{"formula": "TmPd2Si", "sg": "Pnma", "xc": "r2SCAN", "bulk modulus B [GPa]": 143}
{"formula": "β-silver metavanadate", "sg": "#8", "xc": "r²SCAN+rVV10 with independent particles and HSE06's gap", "Abbe number Vd": 8.4, "variation of the optical absorption onset with polarisation [eV]": 0.18, "high-frequency dielectric constant ε∞ in the independent-particle approximation": 6.25, "theoretical maximum solar cell efficiency for a film 500 nm thick [%]": 5.7, "abs. coeff. (589 nm) [per μm]": 0.00}
{"formula": "Rb2Mg5Ga3", "sg": "#139", "xc": "r2SCAN", "width of the photon-energy range with indefinite permittivity [eV]": 0.14, "CIELAB chroma C*ab": 4, "L*": 81, "colour coordinate a*": -4, "b* value": 0.0, "lowest plasma energy ħω_p over all polarisations [eV]": 1.50}
{"formula": "Gd2W2O9", "sg": "P21/c", "xc": "r²SCAN+U with independent particles and r²SCAN+U's gap, at long wavelengths", "Δn(ω→0) in the IPA": 0.115, "index of refraction n(λ → ∞) at the independent-particle level": 2.28}